Calculated properties

HgZn4SSe4 [I-4m2]; PET-OMAD-S+D3(BJ) (machine-learned potential); elastic stiffness constant C44: 34.38 GPa; Poisson's ratio (Voigt–Reuss–Hill average): 0.338; isotropic aggregate VP: 4.061 km s⁻¹; polycrystalline transverse sound velocity: 2.010 km s⁻¹; elastic Debye temperature θD: 239.2 K
CuGaSnTe4 [I-4]; DFT-LDA; elastic stiffness constant C44: 24.61 GPa; Poisson's ratio (Voigt–Reuss–Hill average): 0.259; isotropic aggregate VP: 3.211 km s⁻¹; polycrystalline transverse sound velocity: 1.830 km s⁻¹; elastic Debye temperature θD: 195.6 K